First-principles data

According to HSE06, tetragonal KHS (space group I4mm, #107) has a theoretical direct gap E$_{g}$,dir of 3.962 eV.
At the r2SCAN level, tetragonal Cs$_{2}$CaI$_{2}$Cl$_{2}$ (space group I4/mmm, #139) shows an electron band mass of 0.45 mₑ.
According to PET-MAD-S 1.6 (machine-learned potential), hexagonal Ti$_{3}$CuN$_{2}$ (space group P6$_{3}$/mmc, #194) has an arithmetic mean of the Voigt and Reuss shear moduli of 85.22 GPa, a Young's modulus (Voigt–Reuss–Hill average) of 221.8 GPa, an elastic stiffness coefficient c$_{11}$ of 341.6 GPa, an elastic stiffness coefficient c$_{12}$ of 116.1 GPa, an elastic stiffness coefficient c$_{13}$ of 123.9 GPa and an elastic stiffness coefficient c$_{33}$ of 273.9 GPa.
According to PBEsol, CsBaN3O6 (space group R3) (on the lattice of CsCaN3O6) has a softest optical mode frequency at q = 0 (negative if unstable) of 50.95 cm^-1, a mean clamped-ion dielectric constant of 3.061, a mean long-wavelength refractive index of 1.750 and an optical anisotropy Δn (n$_{e}$ − n$_{o}$) of 0.076.
According to r2SCAN, V3NbN4 (space group I4/mmm) has a mass per unit volume of 6.789 g/cm3, a mean NN distance of 2.069 Å, an a-axis lattice constant of 4.203 Å, a c-axis length of 8.356 Å and an average V-site bond length (6 nearest neighbors) of 2.091 Å.
According to vdW-DF-C09, tetragonal Ta$_{2}$MoSi$_{2}$ (space group P4/mbm, #127) has a cell volume per atom of 15.2 Å³/atom.
According to LC-ωPBE, monoclinic Cs2ThI2Br4 (space group C2/m, No. 12) has a theoretical bandgap of 9.79 eV.
According to PET-MAD-S 1.6 (machine-learned potential), cubic CdHfF$_{6}$ (space group Fm$\bar{3}$m, #225) has a cell volume per atom of 18.7 Å³/atom.
According to MACE-MPA-0 (machine-learned potential), hexagonal Y$_{3}$Ni$_{2}$CuAl$_{3}$ (space group P$\bar{6}$2m, #189) has a cell volume per atom of 18.6 Å³/atom.
At the HSE06 level, trigonal Ga$_{2}$AlAs$_{3}$ (space group P3m1, #156) (+2.4% biaxial strain in the (0001) plane) shows an a-axis lattice constant of 4.105 Å, a c-axis length of 19.62 Å, a mass per unit volume of 4.538 g/cm3, a mean NN distance of 2.477 Å, a smallest first-neighbour distance of aluminum of 2.476 Å and a maximum first-shell Al–neighbour separation r$_{max}$ of 2.495 Å.
At the HSE06 level, 1T-HfS2 (space group P-3m1) shows a theoretical direct gap E$_{g}$,dir of 2.770 eV.
According to GFN1-xTB (tight binding), InGaN2 (space group I-42d) (-1% biaxial strain in the (001) plane) has a cell volume per atom of 14.7 Å³/atom.
According to vdW-DF3-opt2, tetragonal TiIrRhIn (space group I$\bar{4}$m2, #119) has a formation energy per atom of -0.62 eV/atom.
According to r2SCAN+SOC, VAu (space group P4/nmm) (at 8 GPa) has a net spin moment of 0.42 μ_B/atom.
According to vdW-DF-cx, TaV2MoO6 (space group R3) (at 7.5 GPa) (remark: doubtful: it relaxed to a cell whose proportions differ from the given one's by over 8%) has a net spin moment of 0.30 μ_B/atom.
At the vdW-DF-cx level, tetragonal Sc$_{2}$HfInC (space group P4/mmm, #123) shows a cell volume per atom of 18.2 Å³/atom.